formula  system  functional  remark  shortest bond from adsorbate O to surface Hf [Å]  shortest hydrogen bond (O-H···O, from the adsorbate's H to the acceptor) [Å]  largest change in O-H bond length on adsorption [Å]  largest change in C-O bond length on adsorption [Å]
tBuCOOH adsorbed on amorphous HfO2 with 6.7 OH per nm²  coverage 0.84 per nm², intact  r²SCAN+rVV10  one small patch, and a learned potential made the glass; at best metastable, as a reacted form is lower in r2SCAN+rVV10  2.28  1.51  0.068  -0.055